Q: What does r2SCAN give for Pd/Si-terminated Fe2P-type Pd2Si(0001) with 8.3 O atoms per nm², deposited at random and annealed (mean of 2 samples, cut with its top layer 1.75 Å above the next (Pd/Si) layer, termination variant 1, 145 Å² surface cell)?
A: The mean Pd-O bond length between added atoms and substrate is 2.23 Å and the mean Si-O bond length between added atoms and substrate is 1.64 Å.